Calculated properties

Q: What does r²SCAN+rVV10 shifted to the HSE06 gap give for Tl$_{2}$NdPmSe$_{4}$ (thallium neodymium promethium selenide) [P2/m, No. 10]?
A: The refractive index at long wavelengths is 2.73, the electronic permittivity is 7.47, the refractive index at 589 nm is 3.00, the birefringence at long wavelengths is 0.043, the birefringence at 589 nm is 0.055 and the onset of direct absorption at 1 per μm is 2.65 eV.

Q: What does r²SCAN+rVV10 give for Tl$_{2}$HfO$_{3}$ (thallium hafnium oxide) [P2$_{1}$/m, No. 11]?
A: The energy above hull is 61 meV/atom, the cohesive energy is 5.53 eV/atom, the density is 9.98 g/cm³ and the formation energy with spin-orbit coupling is -2.163 eV/atom.

Q: What does r²SCAN+U give for BaYCo$_{4}$O$_{7}$ (Y-114) [Cc, No. 9]?
A: The effective density of valence states at 300 K is 2.9e+20 per cm³, the distance to the next valence band of its spin is 0.01 eV and the distance to the valence top of the other spin is 0.12 eV.

Task: estimate the r²SCAN shifted to the HSE06 gap result for Cs$_{5}$Au$_{4}$Br (cesium gold bromide) [Immm, No. 71].
Answer: onset of direct absorption at 1 per μm 2.83 eV, calculated onset above band gap 0.02 eV, onset of direct absorption at 10 per μm 3.08 eV, direct absorption at 589 nm 0.00 per μm and efficiency of an ideal solar cell 0.5 μm thick by direct absorption 6.5 %

Task: estimate the DFT (r2SCAN) result for the La-Cr-Pb compound La$_{5}$CrPb$_{3}$ [P$\bar{6}$2m, No. 189].
Answer: log moment slope with log volume 0.45 and hydrostatic bulk modulus 46.5 GPa

Q: What does hybrid DFT (HSE06) give for Sr2NbWN5 [Cmc21, no. 36]?
A: The calculated band gap is 3.0 eV.

Task: estimate the DFT (r2SCAN) result for Sc$_{4}$V$_{2}$Ge$_{3}$C$_{3}$ [C2/c, No. 15].
Answer: magnetic moment 0.0 μB/atom

Q: What does DFT (r2SCAN) give for the W-Ru-Rh-Ir compound WRuRhIr [Pmmm, No. 47]?
A: The permittivity at 633 nm (ε1) is -4.1 and the permittivity at 633 nm (ε2) is 54.

Task: estimate the hybrid DFT (HSE06) result for SrLaCuO$_{4}$ (strontium lanthanum copper oxide) [I4mm, No. 107].
Answer: calculated least direct gap 2.02 eV

Task: estimate the DFT (r2SCAN) result for MgNb$_{2}$O$_{6}$ (magnesium metaniobate) [P2$_{1}$/c, No. 14].
Answer: distance to the next valence band 0.00 eV

Q: What does DFT (r2SCAN) give for Ba2GdNbO6 [Fm-3m]?
A: The electron effective mass is 0.70 m_e.

Q: What does DFT (r2SCAN) give for Y$_{2}$NiPt$_{4}$Si$_{3}$ (yttrium nickel platinum silicide) [P$\bar{4}$m2, No. 115]?
A: The interband ε2 (0.5 eV) is 58, the interband ε2 (0.75 eV) is 40, the interband ε2 (1 eV) is 26, the interband ε2 (1.25 eV) is 23, the interband ε2 (1.5 eV) is 21 and the interband ε2 (2 eV) is 15.

Q: What does DFT (r2SCAN) give for ScZnSb2 [Cm]?
A: The formation energy is -0.4 eV/atom.

Task: estimate the DFT (r2SCAN) result for the Pd-Ag compound Pd$_{2}$Ag$_{3}$ [P4/mmm, No. 123].
Answer: mean interband ε2 from 800 to 2500 nm 24

Q: What does r²SCAN+rVV10 give for AgPaCl$_{6}$ (silver protactinium chloride) [C2/m, No. 12]?
A: The electron density of states mass is 38 m_e, the effective density of conduction states at 300 K is 6e+21 per cm³, the distance to the next conduction band is 0.20 eV, the hole mass is 1.6 m_e, the hole mass within layers is 1.2 m_e and the hole density of states mass is 3.5 m_e.

Task: estimate the DFT (r2SCAN) result for the Mg-Pd-Al compound Mg$_{5}$PdAl [P4/mmm, No. 123].
Answer: colour CIELAB (L*) 89, colour CIELAB (a*) 0.00, colour CIELAB (b*) -2 and colour CIELAB (C*) 2